β-Si₃N₄ (P6₃/m), substitutional germanium on the silicon site adjacent to substitutional germanium on the silicon site, net spin 1 μB at charge -1 and 0 μB at charge -2, in a metastable form at charge -1 by HISS (remark: it has rearranged away from the named sites; one charge is never the lowest (negative U)) => configuration-coordinate difference ΔQ between the q = -1 and q = -2 equilibrium geometries 4.35 amu^½ Å, largest single-atom relaxation between charge states -1 and -2 0.49 Å